First-principles data

Within DFT-LDA, MoSeTe [P6̄m2] is found to have a conduction-band effective mass of 0.70 m0.